Calculated properties

Within LAK on r2SCAN geometries, an In atom (bonded to 6 O at 2.10 to 2.28 Å) in amorphous indium zinc oxide with an atomic In:Zn ratio of 1:1 (defect-free quenched configuration #6) (remark: such values missed their lab check, which had only other elements; a learned potential made the glass) is found to have a ¹¹⁵In NQCC (C_Q) of 143 MHz.

A C atom (in C5H7O2; bonded to 3 H and C; one of 2 alike) of reacted acetylacetone (enol) (split into C5H7O2 (on Al) and H (on O)) on bare a-Al2O3 (adsorbed at a surface density of 0.90 × 10¹⁴ per cm²) was studied in r2SCAN ΔSCF on r2SCAN+rVV10 geometries (remark: one small patch, and a learned potential made the glass; other products may be lower), where its E_B(C 1s) (adsorbate-free surface E_vac = 0, calibrated to one experimental line) equals 291.26 eV.

An O atom (bonded to 3 Ga; 2.73 Å from the defect) at an O vacancy (charge 0; the missing O was bonded to 3 Ga; nearest metals Ga at 1.6 Å, Ga at 1.6 Å, Ga at 2.7 Å, Ga at 3.1 Å and Ga at 3.6 Å) in Ga2O3 in the amorphous state was studied in HSE06 on r2SCAN geometries (remark: such values missed their lab check; a learned potential made the glass), where its C_Q (e²qQ/h) of ¹⁷O equals 6.37 MHz.

Ti replacing Zn (Ti(Zn)) in zinc-blende ZnS [F-43m] (charge-state-specific ground-state geometry) was studied in DFT (r2SCAN) (remark: not checked against measurements), where its lowest principal elastic dipole moment at charge +1 and E_F = E_v (positive sign: defect expands the lattice) equals 4.0 eV, its middle eigenvalue of the elastic dipole tensor, charge state +1, E_F at the valence band maximum (positive for lattice expansion) equals 4.0 eV and its largest elastic dipole eigenvalue at charge +1, Fermi energy at the valence-band maximum (positive if the lattice expands) equals 4.9 eV.

Within r2SCAN + one-dimensional multiphonon theory with HSE06 coupling, As on Si's site next to As on Si's site in diamond cubic Si [Fd-3m] (net spin 0 μB at charge +2 and 1 μB at charge +1) (remark: the pair isn't bound at some charges; from an extrapolated curve; other routes probably dominate; such values missed their lab check badly, and real capture can be far faster) is found to have a σ_p(T = 300 K) for direct multiphonon capture of a hole at a defect of charge +1 of 1.4e-22 cm².

Within optB88-vdW//rev-vdW-DF2, the reaction Ru(Me-amd)2(CO)2* → Ru(CH3NC(CH3)NCH2)(Me-amd)(CO)2* + H* on Ru(0001) precovered with 5.7 NH per nm² (1.59 nm² cell, Me-amd: N,N'-dimethylacetamidinate) (remark: the same calculation in rev-vdW-DF2 missed its lab check on clean surfaces' barriers) is found to have a barrier height from the adsorbed reactant to the transition state of 0.54 eV and a transition-state energy referenced to the vapor-phase reactant of -2.75 eV.

a self-standing CeO2(100) film of 6 cationic layers derived from the bulk Fm-3m fluorite structure (adsorbate density 1 HCl/29 Å² on each face) was studied in r2SCAN+rVV10 (remark: not checked against measurements), where its effective CN in cation plane 1, numbered from the surface inward and averaged over both faces equals 6.5, its effective CN in cation plane 2, numbered from the surface inward and averaged over both faces equals 7.8 and its effective CN in cation plane 3, numbered from the surface inward and averaged over both faces equals 8.0.

Within hybrid DFT (HSE06), the vacancy-F pair (V(O)–F(O)) in ZrSiO4 [I41/amd] (charge-state-specific ground-state geometry) (remark: not checked against measurements) is found to have a trap level E_t − E_v (+3/+1) of 3.32 eV, a pressure coefficient of the (+3/+1) charge transition level with respect to the valence band edge of -25 meV/GPa and a pressure dependence of the (+3/+1) level depth below E_C, d(E_C − E_T)/dP of 52 meV/GPa.

Br migration by the interstitial mechanism in Pd [Fm-3m] was studied in r2SCAN+rVV10 + harmonic transition-state theory on rescaled r2SCAN geometries and vibrations (remark: not checked against measurements; run without spin, though r2SCAN would give the crystal moments; the small cell strains the interstitial, raising its energy; the small cell strains the saddle, raising its energy; the barrier differs much at the rougher settings that chose the path; most of the impurity would be trapped at vacancies, so a measured diffusivity would be lower), where its common logarithm of the diffusion constant in m² s⁻¹ at 100 °C equals -12.0, its common logarithm of the diffusion constant in m² s⁻¹ at 400 °C equals -9.2, its common logarithm of the diffusion constant in m² s⁻¹ at 800 °C equals -7.9, its diffusion activation energy Q (from the slope of the Arrhenius plot at 400 °C) equals 0.46 eV and its log₁₀ of the diffusivity prefactor in m²/s at 400 °C equals -5.8.

Zn on Hf's site near the interface of amorphous HfO2 on amorphous In3GaZn2O8 (5.4 Å into the amorphous HfO2 from interface 1, at a site bonded to 6 O) was studied in hybrid DFT (HSE06) (remark: one site in one model; a metastable level; this method missed its lab check), where its (-1/-2) charge transition level above the a-In3GaZn2O8 VBM equals 0.85 eV, its (-1/-2) charge transition level below the CBM of amorphous In3GaZn2O8 equals 1.42 eV, its (-1/-2) charge transition level above the a-HfO2 VBM equals 1.31 eV and its (-1/-2) charge transition level below the CBM of amorphous HfO2 equals 4.24 eV.

Within r2SCAN+rVV10, the etch step F(g) → F (on the site's own Ge), with none of the surface's bonds parted (the first reaction of F• near the Ge-Ge back bond of (*Ge)2GeF2; once the site has reacted with 1 F2) on mono-F-terminated Ge(111), one F per top-layer Ge (lateral cell area of 1.25 nm²) (remark: an adsorbed atom starts beneath the surface; its electronic state is in doubt) is found to have a d_Ge-F (new bond, product) of 1.78 Å.

Within DFT (r2SCAN), Zn replacing Al near the interface of an amorphous Al2O3 layer on amorphous InGaZnO4 (d = 0.9 Å from interface 1 into a-Al2O3, local coordination 4 × O) (remark: one site in one model; one charge is only metastable; the glass itself may hold the carrier; includes a wider rearrangement of the stack; involves a charge at which the stack's own anions bond to each other; not converged with the cell's size; the same calculation in HSE06 missed its lab check) is found to have a (+1/0) charge transition level above the a-InGaZnO4 VBM of 0.16 eV and a (+1/-1) charge transition level above the a-InGaZnO4 VBM of 0.22 eV.